At the r2SCAN level, the (112̄0) facet of Ir₂CoAl in P3m1, trigonal (6.8 Å thin film) shows a total magnetic moment per atom of 0.52 μ_B/atom.

According to HSE06, alpha-MnO₂ (remark: not the ground state) has a total magnetic moment per atom of 1.00 μ_B/atom.

According to PBEsol, a thin (001)-oriented layer of VPt₃ (~9 Å slab cut parallel to {0001} of the hexagonal parent structure, with Ni occupying the outermost Pt sites) has a total magnetic moment per atom of 0.08 μ_B/atom.

According to HSE06, Ti₃InAl₄N₈ in P3m1, trigonal has a total magnetic moment per atom of 0.19 μ_B/atom.

According to BEEF-vdW, the (110) surface of TiMn2Sb in Fm-3m (4.2 Å film) (remark: doubtful) has a total magnetic moment per atom of 0.78 μ_B/atom.

At the PBEsol level, the (110) facet of MnCoPtAl in F4̄3m, cubic (6.3 Å thin film) shows a total magnetic moment per atom of 1.18 μ_B/atom.

According to LDA, IrCo2 in C2/m has a total magnetic moment per atom of 1.04 μ_B/atom.

At the PBEsol level, the (101̄0) facet of URuGa in P6̄2m, hexagonal (5.8 Å thin film) shows a total magnetic moment per atom of 0.61 μ_B/atom.

According to optPBE-vdW, Ti₆Mo₂Al₃Co in Cmmm, orthorhombic has a total magnetic moment per atom of 0.05 μ_B/atom.

According to r2SCAN, the (112̄0) facet of Ni₃Fe in R3̄m, rhombohedral (6.2 Å thin film) has a total magnetic moment per atom of 1.34 μ_B/atom.

At the HSE06 level, the (11-20) surface of GdCd2 in P6/mmm (4.9 Å film) shows a total magnetic moment per atom of 2.89 μ_B/atom.

According to HSE06, MgNbCo2 in P4/mmm has a total magnetic moment per atom of 0.47 μ_B/atom.

According to EV93, the (110) surface of HfZrRuCo in F-43m (6.7 Å film) has a total magnetic moment per atom of 0.07 μ_B/atom.

According to r2SCAN, the (112̄0) facet of CrNbCN in R3m, rhombohedral (4.6 Å thin film) has a total magnetic moment per atom of 0.72 μ_B/atom.

According to HSE06, the (112̄0) facet of CaRuO₃ in R3̄c, rhombohedral (8.2 Å thin film) has a total magnetic moment per atom of 0.40 μ_B/atom.

At the PBEsol+SOC level, Fe₃Pt₂Pd in P4/mmm, tetragonal shows a total magnetic moment per atom of 1.60 μ_B/atom.